DFT results

formula & space group & functional & result \\
\hline
MgHgIn4Se8 & P-4 & HSE06 & calculated bandgap energy 1.81 eV \\
orthorhombic YAlO3 & - & an optimally tuned hybrid with spin-orbit coupling & calculated bandgap energy 8.45 eV \\
CsThCo4Ge2P2 & P4/mmm & r2SCAN & surface energy γ of the lowest-energy face in its most stable termination 0.18 J m-2; electron work function for the energetically most favorable surface orientation and termination 2.11 eV \\
MgAl2Si10O24 & P1 & DD-RSH-CAM & calculated DD-RSH-CAM Eg(min. direct) − Eg(fundamental) 0.00 eV \\